Calculated properties

trigonal Te (+1.6% axial strain along [11-20] at fixed cross-section) was studied in PBEsol+D3, where its energy relative to the unstrained cell equals 2.209 meV/atom and its uniaxial stress, positive in tension equals 1.299 GPa.
Within PET-OMat-S (machine-learned potential), A15 V3Ga (Pm-3n) (+2% biaxial strain in the (001) plane) is found to have an energy relative to the unstrained cell of 3.657 meV/atom and a mean in-plane stress, positive in tension of 2.980 GPa.
HfSnS4 (Cmmm, #65) (-1.6% (001) biaxial strain) was studied in MACE-MPA-0 (machine-learned potential), where its energy relative to the unstrained cell equals 3.641 meV/atom and its mean in-plane stress, positive in tension equals -1.594 GPa.
Ca2ScVO6 (I4/m, #87) (-1% (001) biaxial strain) was studied in LDA, where its energy relative to the unstrained cell equals 2.224 meV/atom and its mean in-plane stress, positive in tension equals -3.318 GPa.
ordered Si0.5Ge0.5 (Cm, #8) (strained +2.25% in shear between [001] and [010]) was studied in GFN1-xTB (tight binding), where its energy relative to the unstrained cell equals 1.069 meV/atom and its shear stress equals 0.657 GPa.
Pt3Pd (Cmmm, #65) (uniaxial strain ε = +0.5% along [100]) was studied in CHGNet 0.3.0 (machine-learned potential), where its energy relative to the unstrained cell equals 0.103 meV/atom and its uniaxial stress, positive in tension equals 0.392 GPa.
Within PET-MAD-S 1.6 (machine-learned potential), In3GaN4 (C2/m) (+1.6% biaxial strain in the (001) plane) is found to have an energy relative to the unstrained cell of 6.351 meV/atom and a mean in-plane stress, positive in tension of 5.198 GPa.
RbCuAlN2 (P-4m2) (+1% biaxial strain in the (001) plane) was studied in PET-OMat-S (machine-learned potential), where its energy relative to the unstrained cell equals 1.525 meV/atom and its mean in-plane stress, positive in tension equals 1.428 GPa.
HgZnS2 (P3m1) (-2% biaxial strain in the (0001) plane) was studied in Stillinger-Weber (force field), where its energy relative to the unstrained cell equals 7.356 meV/atom and its mean in-plane stress, positive in tension equals -2.548 GPa.
Within EAM (force field), Fe2CoAu (P4/mmm) (-4.5% biaxial strain in the (110) plane) is found to have an energy relative to the unstrained cell of 61.94 meV/atom and a mean in-plane stress, positive in tension of -19.93 GPa.
Within PBEsol, Au3InSb (P2/m, #10) (uniaxial strain ε = -1.5% along [001]) (remark: doubtful) is found to have an energy relative to the unstrained cell of 0.916 meV/atom.
Within SevenNet-l3i5 (machine-learned potential), Pb2GeS3 (P-3m1) (-2.4% biaxial strain in the (0001) plane) is found to have an energy relative to the unstrained cell of 7.090 meV/atom and a mean in-plane stress, positive in tension of -1.917 GPa.
Ni7Au (Fm-3m, #225) (strained +3% in shear between [110] and [001]) was studied in EAM (force field), where its energy relative to the unstrained cell equals 3.282 meV/atom and its shear stress equals 3.002 GPa.
SnGe3Te4 (C2/m) (+1.6% uniaxial strain along [001], other dimensions held) was studied in PET-MAD-S 1.6 (machine-learned potential), where its energy relative to the unstrained cell equals 1.623 meV/atom and its uniaxial stress, positive in tension equals 1.121 GPa.
OsGe (P213, #198) (+0.8% (111) biaxial strain) was studied in PBE, where its energy relative to the unstrained cell equals 2.331 meV/atom and its mean in-plane stress, positive in tension equals 3.031 GPa.
Within PBE+D3(BJ), rock-salt ZnO (Fm-3m, #225) (strained +1.5% in shear between [110] and [001]) is found to have an energy relative to the unstrained cell of 0.570 meV/atom and a shear stress of 1.250 GPa.